Computed values

| compound | symmetry | method | result |
|---|---|---|---|
| ZnRu₂Y₃ | P4/mmm, No. 123 | r²SCAN | lattice constant a 3.427 Å; lattice constant c 10.56 Å; density 7.153 g/cm³; mean distance to the nearest neighbour 2.952 Å; mean distance from Zn to its 14 nearest neighbours 3.259 Å |
| Mn₄Sc₄Si₃Ge | Pm, No. 6 | HSE | calculated band gap 0.00 eV |
| GaAl₂WTi₂ | C2/m, No. 12 | PET-OMat-S (machine-learned potential) | energy of formation -0.24 eV/atom |
| SnTi₃N | Cmcm, No. 63 | SevenNet-0 (machine-learned potential) | energy of formation -1.03 eV/atom |